Simulation summary

Formula & Symmetry & System & Functional & Result \\
\hline
cubic La$_{3}$CSb & Pm$\bar{3}$m, no. 221 & substitutional Sr impurity at the La site (Sr$_\text{La}$), 1 in 24 & SCAN+rVV10 & DOS within ~0.4 eV of E$_{F}$ 0.653 states/eV per atom \\
vanadium titanium molybdenum oxide (V2TiMoO8) & #35 & - & HSE06 & DOS within ~0.4 eV of E$_{F}$ 0.037 states/eV per atom; spin polarisation near the Fermi level 96.83 %; largest on-site spin moment 1.471 Bohr magnetons \\